Simulation summary

r2SCAN run on Pd2InGa (P4/mmm) finished: mean Bader charge (Pd) = -0.58 e, mean Bader charge (In) = 0.54 e, mean Bader charge (Ga) = 0.61 e
r2SCAN run on ZnLa4Ca (P4/mmm, #123) finished: resistivity times mean free path along worst axis = 36.7 ×10⁻¹⁶ Ω m²
r2SCAN+rVV10 run on KNaSn2I6 (R3) finished: nearest neighbours (Sn–I) = 3.08 Å, nearest neighbours (Na–I) = 3.20 Å, nearest neighbours (K–I) = 3.40 Å
r2SCAN run on Ga3Pt5Ba (Cmcm, #63) finished: interband ε2 (0.5 eV) = 70, interband ε2 (0.75 eV) = 57, interband ε2 (1 eV) = 45, interband ε2 (1.25 eV) = 27, interband ε2 (1.5 eV) = 21, interband ε2 (2 eV) = 18